With MACE-MPA-0 (machine-learned potential), we obtain for Hf3ZrC2N2 (space group Pmm2) a formation energy of -1.5 eV atom⁻¹.
Calculations on W2PtIr (space group No. 38) with r2SCAN+SOC yield a formation energy of -0.1 eV atom⁻¹.
Calculations on MgNiAgIn (space group No. 216) with SCAN yield a formation energy of -0.1 eV atom⁻¹.
With RPA@r2SCAN, we obtain for CsLi2As (space group No. 166) (remark: doubtful: it includes the strain energy of another functional's geometry) a formation energy of -0.7 eV atom⁻¹.
Calculations on Ba3SrTaNbO9 (space group No. 156) with r2SCAN+D3(BJ) yield a formation energy of -3.3 eV atom⁻¹.
Calculations on KYIn2Br6 (space group No. 146) with PET-OMat-S (machine-learned potential) yield a formation energy of -1.5 eV atom⁻¹.
With SevenNet-l3i5 (machine-learned potential), we obtain for CaZrIr2 (space group No. 123) a formation energy of -0.6 eV atom⁻¹.
With r2SCAN, we obtain for In2AlAs2Sb (space group Imm2) a formation energy of -0.4 eV atom⁻¹.
Calculations on LaYPd2Ga2 (space group No. 164) with MACE-MPA-0 (machine-learned potential) yield a formation energy of -0.9 eV atom⁻¹.
With r2SCAN, we obtain for Ni2Pt2Al (space group No. 12) a formation energy of -0.5 eV atom⁻¹.
With HSE06, we obtain for TaAgGe2 (space group No. 129) a formation energy of -0.1 eV atom⁻¹.
Calculations on In2SeBr3Cl (space group No. 42) with r2SCAN yield a formation energy of -0.6 eV atom⁻¹.
With LDA, we obtain for MgPb2Sn2Te5 (space group Imm2) (remark: doubtful: it includes the strain energy of another functional's geometry) a formation energy of -0.4 eV atom⁻¹.
Calculations on Cu2MgGeSe4 (space group No. 121) with LAK (remark: doubtful: it includes the strain energy of another functional's geometry) yield a formation energy of -0.6 eV atom⁻¹.
With HSE06, we obtain for SrMgAg5 (space group I-4m2) a formation energy of -0.2 eV atom⁻¹.
With PBEsol+SOC, we obtain for Ti2SiN (space group No. 160) (remark: doubtful: it includes the strain energy of another functional's geometry) a formation energy of -1.4 eV atom⁻¹.